HSE06 predicts that Si occupying one C site near the interface between (11̄00)-oriented 4H-SiC and its SiO₂ overlayer (0.2 Å from interface 2 in a-SiO₂, coordinated by 1 O and 3 Si) (remark: one site in one model; its depth differs with its charge; this method missed its lab check) has a (+2/+1) charge transition level above the VBM of 4H-SiC of 0.11 eV, a (+2/+1) level below E_C of 4H-SiC of 3.02 eV, an E(+2/+1) − E_V, with E_V of amorphous SiO₂ of 2.61 eV, a depth of the (+2/+1) defect level below the conduction band edge of amorphous SiO₂ of 4.87 eV, a (+1/0) charge transition level above the VBM of 4H-SiC of 0.59 eV and a (+1/0) level below E_C of 4H-SiC of 2.55 eV.